Calculated properties

rev-vdW-DF2//r2SCAN+rVV10 gives acetic acid adsorbed on fluorinated hexagonal La2O3(0001), with 15.0 F per nm² (coverage 0.83 per nm², intact) (remark: not checked against measurements; one of several forms of this termination; the surface is metastable, as it has a lower form) an adsorption energy (negative if bound) of -1.01 eV.
r2SCAN+rVV10 predicts that atomic N adsorbed on fluorinated rutile GeO2(110), with 5.6 terminal F and 5.6 bridging F per nm² (coverage 0.93 per nm²) (remark: not checked against measurements; depends on the slab's thickness; at best metastable, as a reacted form is lower in r2SCAN+rVV10) has an adsorption energy (negative if bound) of -0.09 eV and an adsorption energy (against half a free N2 molecule) of 4.71 eV.
ωB97M-V//r2SCAN+rVV10 gives CH4 on the clean (11-20) surface of 4H-polytype SiC (undissociated, 0.93 molecules/nm²) (remark: the same calculation in r2SCAN+rVV10 missed its lab check) an adsorption energy (negative if bound) of -0.27 eV.
r2SCAN+rVV10//rev-vdW-DF2 gives CH3 adsorbed on Al-terminated θ-CuAl2(001) precovered with 3.8 (Cp) per nm² (lateral cell area: 1.83 nm²) (remark: the same calculation in rev-vdW-DF2 missed its lab check on clean surfaces; the surface itself rearranges; the search may have missed a lower arrangement of the layer) an adsorption energy (negative if bound) of -1.64 eV.
rev-vdW-DF2//r2SCAN+rVV10 predicts that W(CO)6 on the unpassivated (111) face of bixbyite-phase Y2O3 (undissociated, 0.52 molecules/nm²) (remark: not checked against measurements) has an adsorption energy (negative if bound) of -1.73 eV.
r2SCAN+rVV10//rev-vdW-DF2 predicts that Ir(acac)(CO)2 adsorbed on Ir(111) precovered with 5.0 C2H5 per nm² (1.61 nm² cell, acac: acetylacetonate) (remark: the same calculation in rev-vdW-DF2 missed its lab check on clean surfaces) has an adsorption energy (negative if bound) of -2.03 eV and a change in adsorption energy from the clean surface (positive if weaker) of 1.53 eV.
RPBE//rev-vdW-DF2 predicts that SiCl4 on the Si-terminated (112) surface of tetragonal MoSi2 bearing 4.0 PF3 species per nm² (lateral cell area: 1.24 nm²) (remark: the same calculation in rev-vdW-DF2 missed its lab check on clean surfaces; the surface itself rearranges; the layer rearranges into a lower form than its reference; an adsorbed state may be short-lived; the layer has a lower arrangement that the search missed; the search may have missed a lower arrangement of the layer) has an adsorption energy (negative if bound) of 0.20 eV and a change in adsorption energy from the clean surface (positive if weaker) of -0.03 eV.
ωB97M-V//r2SCAN+rVV10 gives WCl5 adsorbed on germanium (100)-(2×1) with one OH and one H on every dimer, the OH groups lined up on the same side of the row (undissociated, 0.78 molecules/nm²) (remark: not checked against measurements; a bond of the surface opens) an adsorption energy (negative if bound) of -2.47 eV.
RPBE//rev-vdW-DF2 gives AlH2I adsorbed on the (10-11) facet of Ni2Al3 with Al as the terminating layer (remark: the same calculation in rev-vdW-DF2 missed its lab check) an adsorption energy (negative if bound) of -1.93 eV and a formation energy (against Al(s), HI(g) and H2(g)) of -2.05 eV.
r2SCAN+rVV10//rev-vdW-DF2 predicts that Ti(N(CH3)2)2Cl2 adsorbed on Si/Ti-terminated Ti5Si3(0001) (remark: the same calculation in rev-vdW-DF2 missed its lab check; run without spin, with rev-vdW-DF2's change with spin added) has an adsorption energy (negative if bound) of -3.68 eV and a formation energy (against Ti(s), CH4(g), NH3(g), HCl(g) and H2(g)) of -3.36 eV.
HSE06-D3//r2SCAN+rVV10 predicts that SiH2Cl2 adsorbed on GaN(10-10), with one OH on each top Ga and one H on each top N (coverage 1.01 per nm², intact) (remark: not checked against measurements; at best metastable, as a reacted form is lower in r2SCAN+rVV10) has an adsorption energy (negative if bound) of -0.92 eV.
rev-vdW-DF2 gives SiH3Cl adsorbed on the Si-terminated TaSi2(10-12) surface pre-covered by 6.5 I nm⁻² (lateral cell area: 1.53 nm²) (remark: this method missed its lab check on clean surfaces; the surface itself rearranges; an adsorbed state may be short-lived) an adsorption energy (negative if bound) of -0.26 eV.
ωB97M-V//r2SCAN+rVV10 predicts that SiMe4 adsorbed on aminated monoclinic HfO2(001), with 3.8 bridging NH2 and 3.8 bridging OH per nm² (undissociated, 0.95 molecules/nm²) (remark: not checked against measurements; the surface is metastable, as it has a lower form) has an adsorption energy (negative if bound) of -0.55 eV.
optB88-vdW//rev-vdW-DF2 gives Ti(N(CH3)2)2Cl2 adsorbed on Al-terminated γ-TiAl(110) precovered with 7.3 CH3 per nm² (1.37 nm² cell) (remark: the same calculation in rev-vdW-DF2 missed its lab check on clean surfaces; the surface itself rearranges; the layer rearranges into a lower form than its reference; an adsorbed state may be short-lived) an adsorption energy (negative if bound) of -0.66 eV.
RPBE//rev-vdW-DF2 gives atomic F adsorbed on Ru(0001) precovered with 13.8 O per nm² (1.02 nm² cell) (remark: the same calculation in rev-vdW-DF2 missed its lab check on clean surfaces) an adsorption energy (negative if bound) of -2.10 eV and a change in adsorption energy from the clean surface (positive if weaker) of 1.64 eV.
optB88-vdW//rev-vdW-DF2 gives Al(CH3)3 adsorbed on the Al-terminated RuAl(100) surface pre-covered by 13.0 F nm⁻² (lateral cell area: 1.07 nm²) (remark: the same calculation in rev-vdW-DF2 missed its lab check on clean surfaces; the surface itself rearranges; the layer rearranges into a higher form than its reference, and a lower one may exist) an adsorption energy (negative if bound) of -1.28 eV.